Computed values

Crystal	Symmetry	Case	Functional	Remark	Result
ordered Mg$_{0.5}$Cd$_{0.25}$Zn$_{0.25}$S	Pmn2$_1$	temperature: 300	Boltzmann equation in r²SCAN+rVV10	-	average κ$_L$ at 300 K (BTE, r2SCAN) 7.66 W m⁻¹ K⁻¹; lowest directional κ$_L$ at 300 K (r2SCAN, phonon BTE) 6.26 W m⁻¹ K⁻¹; κ$_L$,max/κ$_L$,min at 300 K (r2SCAN, BTE) 1.47; mode-averaged phonon linewidth normalized by frequency at 300 K in r2SCAN with van der Waals corrections 1.3 %; wave-like tunneling fraction of the lattice thermal conductivity at 300 K from r2SCAN with van der Waals corrections 1.89 %
chalcopyrite CuAlSe2	I-42d	temperature: 300	Boltzmann equation in r²SCAN	-	average κ$_L$ at 300 K (BTE, r2SCAN) 5.74 W m⁻¹ K⁻¹; lowest directional κ$_L$ at 300 K (r2SCAN) 5.55 W m⁻¹ K⁻¹; κ$_L$,max/κ$_L$,min at 300 K (r2SCAN, BTE) 1.10; mean relative phonon linewidth at 300 K (BTE, r2SCAN) 1.75 %; fractional contribution of intermode tunnelling to κ$_{ph}$ at T = 300 K from the phonon Boltzmann equation in r2SCAN 1.95 %
ScGe$_3$Te$_6$	P2$_1$/m	-	Boltzmann equation in r²SCAN+rVV10	without scattering by electrons; metallic, and in good metals electrons carry most of the heat; the lattice part leaves out scattering by electrons, so may be too high	average κ$_L$ at 300 K (BTE, r2SCAN) 0.82 W m⁻¹ K⁻¹
ordered Mg$_{0.2}$Zn$_{0.8}$S	I$\bar{4}$	temperature: 300, grain: 20	Boltzmann equation in r²SCAN	-	average κ$_L$ at 300 K (BTE, r2SCAN) 20.42 W m⁻¹ K⁻¹; lowest directional κ$_L$ at 300 K (r2SCAN, phonon BTE) 19.72 W m⁻¹ K⁻¹; κ$_L$,max/κ$_L$,min at 300 K (r2SCAN, BTE) 1.05; mean relative phonon linewidth at 300 K (BTE, r2SCAN) 1.47 %; fractional contribution of intermode tunnelling to κ$_{ph}$ at T = 300 K from the phonon Boltzmann equation in r2SCAN 0.79 %; direction-averaged κ$_L$ (r2SCAN, 300 K, 20 nm grains) 2.59 W m⁻¹ K⁻¹
SrWN$_3$	P2$_1$/c	temperature: 300, grain: 20	Boltzmann equation in r²SCAN+rVV10	-	average κ$_L$ at 300 K (BTE, r2SCAN) 4.08 W m⁻¹ K⁻¹; lowest directional κ$_L$ at 300 K (r2SCAN, phonon BTE) 3.36 W m⁻¹ K⁻¹; κ$_L$,max/κ$_L$,min at 300 K (r2SCAN, BTE) 1.49; mean relative phonon linewidth at 300 K (BTE, r2SCAN) 1.99 %; fractional contribution of intermode tunnelling to κ$_{ph}$ at T = 300 K from the phonon Boltzmann equation in r2SCAN 6.05 %; average lattice thermal conductivity at 300 K for a grain size of 20 nm (r2SCAN+rVV10) 2.14 W m⁻¹ K⁻¹
Cd2SeS	I-42d	temperature: 300	Boltzmann equation in r²SCAN+rVV10	-	average κ$_L$ at 300 K (BTE, r2SCAN) 5.91 W m⁻¹ K⁻¹; lowest directional κ$_L$ at 300 K (r2SCAN, phonon BTE) 5.90 W m⁻¹ K⁻¹; κ$_L$,max/κ$_L$,min at 300 K (r2SCAN, BTE) 1.01; mean relative phonon linewidth at 300 K (BTE, r2SCAN) 2.05 %; fractional contribution of intermode tunnelling to κ$_{ph}$ at T = 300 K from the phonon Boltzmann equation in r2SCAN 2.15 %
ordered Mg$_{0.8}$Cd$_{0.2}$Se	I$\bar{4}$	temperature: 300	Boltzmann equation in r²SCAN+rVV10	-	average κ$_L$ at 300 K (BTE, r2SCAN) 7.20 W m⁻¹ K⁻¹; lowest directional κ$_L$ at 300 K (r2SCAN, phonon BTE) 6.47 W m⁻¹ K⁻¹; κ$_L$,max/κ$_L$,min at 300 K (r2SCAN, BTE) 1.17; mean relative phonon linewidth at 300 K (BTE, r2SCAN) 0.84 %; fractional contribution of intermode tunnelling to κ$_{ph}$ at T = 300 K from the phonon Boltzmann equation in r2SCAN 1.33 %
LaBiSe	P4/nmm	temperature: 300, grain: 20	Boltzmann equation in r²SCAN	without scattering by electrons	average κ$_L$ at 300 K (BTE, r2SCAN) 3.93 W m⁻¹ K⁻¹; lowest directional κ$_L$ at 300 K (r2SCAN, phonon BTE) 1.41 W m⁻¹ K⁻¹; κ$_L$,max/κ$_L$,min at 300 K (r2SCAN, BTE) 3.78; direction-averaged κ$_L$ (r2SCAN, 300 K, 20 nm grains) 2.12 W m⁻¹ K⁻¹